{"compound": "LiCaP", "space_group": "Pnma", "method": "r²SCAN", "B_0 [GPa]": 51}
{"compound": "Sc₃SiS₂", "space_group": "Immm, no. 71", "method": "r²SCAN", "D_calc [g/cm3]": 3.36, "formation energy with respect to competing phases [meV/atom]": 10, "cohesive energy [eV per atom]": 5.48, "total DOS at the Fermi energy [per eV per atom]": 0.29}
{"compound": "rutile GeO₂", "method": "a calculation of effective masses (r2SCAN on HSE06's structure, without spin-orbit coupling)", "avg. m_h* [m0]": 1.39, "hole effective mass in the lightest direction [m0]": 1.22, "highest hole effective mass in any crystal direction [m0]": 1.90, "DOS effective mass m_d* for holes [m0]": 1.37, "vertical energy spacing from the valence band edge to the next band below [eV]": 0.82, "minimum splitting between the top two valence bands near the VBM [eV]": 0.72}
{"compound": "Na₂SnS₃", "space_group": "Cmc2₁, no. 36", "method": "r²SCAN", "average volume per atom [A^3/atom]": 27.1}
{"compound": "Ag₂InGaS₄", "space_group": "I-4, no. 82", "method": "HSE06", "E_f [eV per atom]": -0.60}
{"compound": "MoZn7", "space_group": "Fm-3m", "method": "phonons alone in r2SCAN, at 300 K", "electronic mean free path ℓ at room temperature from r²SCAN, with any spin–orbit coupling correction included [nm]": 11.1, "ρ_ph(300 K) [micro-ohm cm]": 17.24}
{"compound": "Ca₄SiO₆", "space_group": "R-3c, no. 167", "method": "HSE06", "computed E_g (direct) [eV]": 5.98}
{"compound": "ordered CdSe₀.₅S₀.₅", "space_group": "R3m, no. 160", "system": "temperature: 300", "method": "Boltzmann equation in PET-MAD, on a structure that the potential relaxed and DFT didn't", "wave-like tunneling fraction of κ_L at room temperature from the Boltzmann transport equation with a machine learning potential [%]": 1.04, "relative weight of the four-phonon channel in the scattering of phonons that carry heat, from MLIP-based Boltzmann transport at room temperature [%]": 39.4, "phonon mean free path at which the normalized cumulative κ_L reaches 0.5 (BTE with an MLFF, T = 300 K) [nm]": 156.0, "BTE-calculated a-axis lattice thermal conductivity κ_L at room temperature using a machine learning potential (MLP) [W/m-K]": 7.28, "κ_L along b at room temperature (BTE, MLIP) [W/m-K]": 7.28, "MLIP-based BTE lattice thermal conductivity along c at room temperature [W/m-K]": 7.59}
{"compound": "Y3HgTe2", "space_group": "Immm", "method": "r2SCAN+rVV10", "average volume per atom [A^3/atom]": 28.6}
{"compound": "TaGaAl2", "space_group": "I4/mmm", "method": "r²SCAN", "magnetic moment [μB per atom]": 0.00}
{"compound": "Ti₂Ni(100) slab", "space_group": "Fd-3m, no. 227", "method": "r²SCAN", "γ_surf [J/m^2]": 2.14}
{"compound": "rock-salt PbSe", "space_group": "Fm-3m", "lab value": "band gap = 0.28 eV (300 K)", "method": "HSE06", "computed band gap E_g [eV]": 0.79}
{"compound": "Cu₆Mn₉O₂₀", "space_group": "P-1, no. 2", "method": "r2SCAN+U", "average volume per atom [A^3/atom]": 10.4}
{"compound": "Ca₂Al₃Ge", "space_group": "Cm, no. 8", "system": "spin-orbit: if heavy", "method": "phonons alone in r2SCAN, at 300 K", "ρ_ph(300 K) [micro-ohm cm]": 46.34, "electron mean free path at room temperature [nm]": 5.0}
{"compound": "Na₂UTeO₇", "space_group": "Ama2, no. 40", "system": "temperature: 900, carriers: electrons, doping: 19", "method": "r²SCAN", "n-type power factor anisotropy at 900 K (AMSET, best-axis peak over worst-axis value at the same doping)": 2.0, "ZT at optimal n-type doping (T = 900 K, assumed κ_L)": 0.00, "conduction-band deformation potential [eV]": 1.1, "electronic relative permittivity ε_el provided to AMSET": 3.7, "ε_static as supplied to AMSET": 12.8, "effective polar optical phonon energy ħω_po [meV]": 53}
{"compound": "Sc₂GeAs", "space_group": "Cmcm, no. 63", "method": "r²SCAN", "D_calc [g/cm3]": 4.95, "formation energy with respect to competing phases [meV/atom]": 12, "cohesive energy [eV per atom]": 4.92, "total DOS at the Fermi energy [per eV per atom]": 0.32}